Simulation summary

Within r²SCAN, Ag2SeF6 (P4_2/mnm) is found to have an electrons per atom (filled shells, Ag 4d) of 9.9, a band centre from the valence band top (filled shells, Ag 4d) of -1.16 eV, an electrons per atom (filled shells, Se 4p) of 1.7, a band centre from the valence band top (filled shells, Se 4p) of -7.51 eV, an electrons per atom (filled shells, F 2p) of 5.5 and a band centre from the valence band top (filled shells, F 2p) of -4.57 eV.
Within r²SCAN, Y2Ir2Ag (Immm) is found to have an electrons per atom (filled shells, Y 4d) of 2.0, a band centre from the Fermi level (filled shells, Y 4d) of -2.67 eV, an electrons per atom (filled shells, Ir 5d) of 8.1, a band centre from the Fermi level (filled shells, Ir 5d) of -2.57 eV, an electrons per atom (filled shells, Ag 4d) of 9.7 and a band centre from the Fermi level (filled shells, Ag 4d) of -5.03 eV.
silver bismuth selenide (R-3m) was studied in r²SCAN+rVV10, where its electrons per atom (filled shells, Ag 4d) equals 9.8, its band centre from the valence band top (filled shells, Ag 4d) equals -3.27 eV, its electrons per atom (filled shells, Bi 6s) equals 2.0, its band centre from the valence band top (filled shells, Bi 6s) equals -9.95 eV, its electrons per atom (filled shells, Bi 6p) equals 2.3 and its electrons per atom (filled shells, Se 4p) equals 4.7.
Within r²SCAN+rVV10, C22H30MgO10 (P-1) is found to have an electrons per atom (filled shells, H 1s) of 0.6, a band centre from the valence band top (filled shells, H 1s) of -4.87 eV, an electrons per atom (filled shells, C 2p) of 2.7, a band centre from the valence band top (filled shells, C 2p) of -4.78 eV, an electrons per atom (filled shells, O 2p) of 4.8 and a band centre from the valence band top (filled shells, O 2p) of -3.61 eV.
Within r²SCAN, Zr6RhCu5 (Cmmm) is found to have an electrons per atom (filled shells, Zr 4d) of 3.2, a band centre from the Fermi level (filled shells, Zr 4d) of -2.13 eV, an electrons per atom (filled shells, Rh 4d) of 8.3, a band centre from the Fermi level (filled shells, Rh 4d) of -3.23 eV, an electrons per atom (filled shells, Cu 3d) of 9.6 and a band centre from the Fermi level (filled shells, Cu 3d) of -3.37 eV.
Within r²SCAN+U+rVV10, BaCo2Cl6 (C2/c) is found to have an electrons per atom (filled shells, Ba 5p) of 6.0, a band centre from the valence band top (filled shells, Ba 5p) of -10.95 eV, an electrons per atom (filled shells, Co 3d) of 7.2, a band centre from the valence band top (filled shells, Co 3d) of -2.98 eV, an electrons per atom (filled shells, Cl 3p) of 5.7 and a band centre from the valence band top (filled shells, Cl 3p) of -1.86 eV.
Rb2GeSb2 (Ibam) was studied in r²SCAN+rVV10, where its electrons per atom (filled shells, Rb 4p) equals 6.0, its band centre from the valence band top (filled shells, Rb 4p) equals -12.06 eV, its electrons per atom (filled shells, Ge 4s) equals 1.4, its band centre from the valence band top (filled shells, Ge 4s) equals -8.86 eV, its electrons per atom (filled shells, Ge 4p) equals 2.7 and its electrons per atom (filled shells, Sb 5s) equals 1.7.
Within r²SCAN+U+rVV10, CuCo2Cl6 (C2/c) is found to have an electrons per atom (filled shells, Cu 3d) of 9.3, a band centre from the valence band top (filled shells, Cu 3d) of -1.92 eV, an electrons per atom (filled shells, Co 3d) of 7.2, a band centre from the valence band top (filled shells, Co 3d) of -3.05 eV, an electrons per atom (filled shells, Cl 3p) of 5.6 and a band centre from the valence band top (filled shells, Cl 3p) of -2.19 eV.
Ag2BiF6 (Pmn21) was studied in r²SCAN, where its electrons per atom (filled shells, F 2p) equals 5.7 and its band centre from the Fermi level (filled shells, F 2p) equals -4.04 eV.
Within r²SCAN+U, Yb2Co3O8 (C2) is found to have an electrons per atom (filled shells, Yb 5d) of 1.1, a band centre from the valence band top (filled shells, Yb 5d) of -3.70 eV, an electrons per atom (filled shells, Yb 4f) of 13, a band centre from the valence band top (filled shells, Yb 4f) of -1.66 eV, an electrons per atom (filled shells, Co 3d) of 7.1 and a band centre from the valence band top (filled shells, Co 3d) of -2.63 eV.
Within r²SCAN, YRu2GeP (I4mm) is found to have an electrons per atom (filled shells, Ge 4p) of 2.8, a band centre from the Fermi level (filled shells, Ge 4p) of -3.98 eV, an electrons per atom (filled shells, P 3p) of 3.4 and a band centre from the Fermi level (filled shells, P 3p) of -5.10 eV.
Bi3ScO7 (C222_1) was studied in r²SCAN, where its electrons per atom (filled shells, O 2p) equals 5.0 and its band centre from the Fermi level (filled shells, O 2p) equals -3.09 eV.
Within r²SCAN, KNa2Hg4 (I4/mmm) is found to have an electrons per atom (filled shells, K 3p) of 6.0, a band centre from the Fermi level (filled shells, K 3p) of -15.39 eV, an electrons per atom (filled shells, Hg 5d) of 10 and a band centre from the Fermi level (filled shells, Hg 5d) of -7.57 eV.
Lu(TeO3)Br (Pnma) was studied in r²SCAN, where its electrons per atom (filled shells, Lu 5d) equals 1.2, its band centre from the valence band top (filled shells, Lu 5d) equals -2.68 eV, its electrons per atom (filled shells, Lu 4f) equals 14, its band centre from the valence band top (filled shells, Lu 4f) equals -2.11 eV, its electrons per atom (filled shells, Te 5s) equals 1.3 and its band centre from the valence band top (filled shells, Te 5s) equals -7.89 eV.
La2InSn (Imma) was studied in r²SCAN, where its electrons per atom (filled shells, In 5p) equals 1.9, its band centre from the Fermi level (filled shells, In 5p) equals -1.74 eV, its electrons per atom (filled shells, Sn 5s) equals 1.3, its band centre from the Fermi level (filled shells, Sn 5s) equals -7.24 eV, its electrons per atom (filled shells, Sn 5p) equals 2.7 and its band centre from the Fermi level (filled shells, Sn 5p) equals -1.94 eV.
La2YScTe4 (P2/m) was studied in r²SCAN+rVV10, where its electrons per atom (filled shells, Te 5s) equals 1.6, its band centre from the Fermi level (filled shells, Te 5s) equals -12.58 eV, its electrons per atom (filled shells, Te 5p) equals 4.5 and its band centre from the Fermi level (filled shells, Te 5p) equals -4.31 eV.
Within r²SCAN, Mg2Rh5B2As (P4/mbm) is found to have an electrons per atom (filled shells, As 4p) of 3.5 and a band centre from the Fermi level (filled shells, As 4p) of -5.23 eV.
Within r²SCAN, BaAlGe (P6_3/mmc) is found to have an electrons per atom (filled shells, Ge 4p) of 3.5 and a band centre from the Fermi level (filled shells, Ge 4p) of -2.73 eV.
C22H8F8 (P-1) was studied in r²SCAN+rVV10, where its electrons per atom (filled shells, C 2p) equals 2.5, its band centre from the valence band top (filled shells, C 2p) equals -5.36 eV, its electrons per atom (filled shells, H 1s) equals 0.7, its band centre from the valence band top (filled shells, H 1s) equals -6.07 eV, its electrons per atom (filled shells, F 2p) equals 5.1 and its band centre from the valence band top (filled shells, F 2p) equals -6.90 eV.
ordered RbGa0.5Al0.5S2 (Fddd) was studied in r²SCAN+rVV10, where its electrons per atom (filled shells, Rb 4p) equals 6.0, its band centre from the valence band top (filled shells, Rb 4p) equals -10.18 eV, its electrons per atom (filled shells, Ga 4s) equals 0.9, its band centre from the valence band top (filled shells, Ga 4s) equals -7.11 eV, its electrons per atom (filled shells, Ga 4p) equals 1.7 and its electrons per atom (filled shells, Al 3p) equals 1.7.
Ga2Al (C2/m) was studied in r²SCAN, where its electrons per atom (filled shells, Ga 4s) equals 1.2, its band centre from the Fermi level (filled shells, Ga 4s) equals -5.69 eV, its electrons per atom (filled shells, Ga 4p) equals 1.9, its band centre from the Fermi level (filled shells, Ga 4p) equals -4.22 eV, its electrons per atom (filled shells, Al 3p) equals 1.9 and its band centre from the Fermi level (filled shells, Al 3p) equals -4.94 eV.
Within r²SCAN, TlPbAlF6 (Imma) is found to have an electrons per atom (filled shells, Pb 6p) of 0.7, a band centre from the valence band top (filled shells, Pb 6p) of -3.59 eV, an electrons per atom (filled shells, Al 3p) of 0.5, a band centre from the valence band top (filled shells, Al 3p) of -4.85 eV, an electrons per atom (filled shells, F 2p) of 5.7 and a band centre from the valence band top (filled shells, F 2p) of -3.17 eV.
Within r²SCAN, SrPdAg4 (P-6m2) is found to have an electrons per atom (filled shells, Pd 4d) of 9.6, a band centre from the Fermi level (filled shells, Pd 4d) of -2.37 eV, an electrons per atom (filled shells, Ag 4d) of 9.9 and a band centre from the Fermi level (filled shells, Ag 4d) of -4.90 eV.
Within r²SCAN, ZrV2Ru5B2 (P4/mbm) is found to have an electrons per atom (filled shells, B 2p) of 2.4 and a band centre from the Fermi level (filled shells, B 2p) of -4.51 eV.
Within r²SCAN, SrTaNbIr2 (I-4m2) is found to have an electrons per atom (filled shells, Ta 5d) of 4.0, a band centre from the Fermi level (filled shells, Ta 5d) of -2.89 eV, an electrons per atom (filled shells, Nb 4d) of 4.3, a band centre from the Fermi level (filled shells, Nb 4d) of -2.86 eV, an electrons per atom (filled shells, Ir 5d) of 7.9 and a band centre from the Fermi level (filled shells, Ir 5d) of -3.68 eV.
Zr4Al11Ge (Pmmm) was studied in r²SCAN, where its electrons per atom (filled shells, Ge 4p) equals 2.8 and its band centre from the Fermi level (filled shells, Ge 4p) equals -4.07 eV.
La8RuAg2 (C2/m) was studied in r²SCAN, where its electrons per atom (filled shells, La 5d) equals 2.3, its band centre from the Fermi level (filled shells, La 5d) equals -1.22 eV, its electrons per atom (filled shells, La 4f) equals 0.1, its band centre from the Fermi level (filled shells, La 4f) equals -1.15 eV, its electrons per atom (filled shells, Ru 4d) equals 7.3 and its band centre from the Fermi level (filled shells, Ru 4d) equals -2.16 eV.
Sr2Cu3AgSb4 (P-4m2) was studied in r²SCAN, where its electrons per atom (filled shells, Cu 3d) equals 9.8, its band centre from the Fermi level (filled shells, Cu 3d) equals -3.08 eV, its electrons per atom (filled shells, Ag 4d) equals 9.8, its band centre from the Fermi level (filled shells, Ag 4d) equals -5.12 eV, its electrons per atom (filled shells, Sb 5s) equals 1.8 and its band centre from the Fermi level (filled shells, Sb 5s) equals -9.53 eV.
Within r²SCAN, ScTi2Ga4 (I4/mmm) is found to have an electrons per atom (filled shells, Sc 3d) of 1.8, a band centre from the Fermi level (filled shells, Sc 3d) of -1.57 eV, an electrons per atom (filled shells, Ti 3d) of 3.0, a band centre from the Fermi level (filled shells, Ti 3d) of -1.61 eV, an electrons per atom (filled shells, Ga 4s) of 1.1 and a band centre from the Fermi level (filled shells, Ga 4s) of -6.83 eV.
C19H11NO3 (P-1) was studied in r²SCAN+rVV10, where its electrons per atom (filled shells, N 2p) equals 3.1 and its band centre from the valence band top (filled shells, N 2p) equals -5.47 eV.
Within r²SCAN+rVV10, C10H8Cl3N3OS (P-1) is found to have an electrons per atom (filled shells, N 2p) of 3.4, a band centre from the valence band top (filled shells, N 2p) of -4.55 eV, an electrons per atom (filled shells, S 3p) of 3.1, a band centre from the valence band top (filled shells, S 3p) of -4.84 eV, an electrons per atom (filled shells, Cl 3p) of 5.0 and a band centre from the valence band top (filled shells, Cl 3p) of -4.05 eV.
Within r²SCAN+rVV10, Cs2MnVSe4 (Fddd) is found to have an electrons per atom (filled shells, Se 4p) of 4.8 and a band centre from the valence band top (filled shells, Se 4p) of -2.63 eV.